Computed values

At the GGA-PBE level, copper(II) pyroarsenate (C2) (biaxially strained by +2% in the (100) plane) (remark: not the ground state) shows a total magnetic moment per atom of 0.2 μB per atom.
According to rev-vdW-DF2, CoBrI (R3m) has a total magnetic moment per atom of 0.0 μB per atom.